r²SCAN predicts that an extra F atom in amorphous Ta4N (in one cell, at the most stable site, with nearby atoms Ta 2.04, Ta 2.35, Ta 2.40 Å away) (remark: a learned potential made the glass) has a vibrational frequency of F in the fixed host (lowest of three modes) of 226 cm⁻¹, a vibrational frequency of F in the fixed host (middle of three modes) of 315 cm⁻¹ and a vibrational frequency of F in the fixed host (highest of three modes) of 394 cm⁻¹.
HSE06 on r²SCAN geometries gives an O atom (bonded to 2 In and 1 Ga; 3.89 Å from the defect) at interstitial H (charge +1; as a hydroxyl; nearest metals Ga at 2.4 Å, Ga at 2.5 Å, Ga at 2.6 Å, Ga at 2.8 Å and Ga at 3.1 Å) in a-In-Ga-O (cation ratio In:Ga = 1:5) (remark: such values missed their lab check; a learned potential made the glass; includes a lasting rearrangement of the glass) a quadrupole coupling C_Q of ¹⁷O of 5.28 MHz.
r²SCAN on HSE06 geometries gives the Lu(Hf)-Y(Hf) complex in baddeleyite-type HfO₂ (charge -1, spin 1/2, about C1 symmetry, nucleus: O with 2 Hf at 1.99 to 2.11 Å and 1 Y at 2.17 Å, 2.92 Å from the atom with the most spin) (remark: this charge is never the stable one) a quadrupole coupling eQVzz/h of ¹⁷O of -1.19 MHz and a net spin on the atom (in its Voronoi cell) of 0.037 electrons.
ωB97M-V/SMD//B3LYP-D4 predicts that the first intermediate in the aqueous oxidation of the Ge-Si bond of Ge(OH)3-SiH3 (a cluster model of SiGe) by peracetic acid with HF (3 further explicit waters, etchant at 1 mol/L, its parts already together, multistep oxidation; at this point: adduct) has a Ge-Si Wiberg bond order (bond to the leaving group) of 0.90, an intrinsic atomic orbital charge on the central Ge of 1.34 e, an intrinsic atomic orbital charge on the leaving Si of 0.40 e and a Ge-F Wiberg bond order (new bond) of 0.36.
r²SCAN+rVV10 gives a near-interface Si dangling bond with three O back-bonds at SiO₂/Si(001) (3.1 Å into the amorphous SiO2 from interface 1, total charge 0, reaction: Si• + HF → Si-F + H) (remark: one path at one site in one model; not checked against measurements) an energy of the initial state relative to the neutral dangling bond alone and HF in the gas of -0.57 eV, an energy of the transition state relative to the neutral dangling bond alone and HF in the gas of 0.30 eV and a reaction energy from separated reactants to separated products of -1.18 eV.
r²SCAN ΔSCF on r²SCAN+rVV10 geometries predicts that a surface Cu atom (bonded to 9 Cu, and to O of the adsorbate; 0.1 Å above the adsorbate-free surface's top heavy atom) beside intact adsorbed SiMe3(OH) on clean Cu(111) (coverage 1.14 per nm²) (remark: its lab check passed, but had no case like this) has a core-level Cu 2p3/2 binding energy (from the Fermi level, calibrated to one measured line) of 932.42 eV, a core-level Cu 2p3/2 binding-energy shift (relative to the substrate's own line) of -0.38 eV, an initial-state part of the Cu 2p3/2 shift (relative to the substrate's own line) of -0.40 eV and a final-state (screening) part of the Cu 2p3/2 shift (relative to the substrate's own line) of 0.02 eV.
r²SCAN+rVV10 predicts that Ti(OiPr)4 adsorbed on fluorinated bixbyite In2O3(111), with 3.4 bridging F per nm² (coverage 0.56 per nm², intact) (remark: a bond of the surface opens) has a net Bader charge on the adsorbate of 0.07 e and a vacuum level shift on adsorption of -1.17 eV.
HSE predicts that the C(O)-Si(Ga) complex in beta-Ga₂O₃ (charge 0, spin 1/2, on the Ga site with 4 O at a mean 1.84 Å and the O site with 3 Ga at a mean 1.87 Å, about C1 symmetry, nucleus: O with 3 Ga at 1.85 to 1.94 Å, 2.97 Å from the atom with the most spin) has an isotropic ¹⁷O hyperfine coupling a of -10.1 MHz, an axial ¹⁷O hyperfine coupling b (A∥ = a + 2b) of -4.24 MHz, a quadrupole coupling eQVzz/h of ¹⁷O of 6.70 MHz, a field-gradient asymmetry η of 0.09, a net spin on the atom (in its Voronoi cell) of 0.029 electrons and a net s spin on the atom (in its PAW sphere) of 0.001 electrons.